Calculated properties

We ran r²SCAN on AlB2-type VB$_2$ (biaxially strained by -2.4% in the (0001) plane) and found that its density of states within about 0.2 eV of the Fermi energy is 0.389 states/eV per atom, its mean magnitude of the group velocity on the Fermi surface is 5.091 10⁵ m/s, its E$_{strained}$ − E$_{unstrained}$ is 23.11 meV atom⁻¹ and its average in-plane stress (tensile positive) is -20.47 GPa. When C1 In1 Nb1 Sc1 in P$\bar{3}$m1 is calculated with r²SCAN, the density of states within about 0.2 eV of the Fermi energy is 0.385 states/eV per atom, the isotropic shear modulus μ (Hill approximation) is 79.60 GPa, the Young's modulus E in the Hill approximation is 196.1 GPa, the elastic constant C$_{11}$ is 234.9 GPa, the elastic constant C$_{12}$ is 68.82 GPa and the elastic constant C$_{13}$ is 65.98 GPa.